PtPdMnO6 in P312 | B3PW91 | theoretical electronic band gap: 2.65 eV
Au4Ti in I4/m | WC | DOS within ~0.4 eV of EF: 0.765 states/eV per atom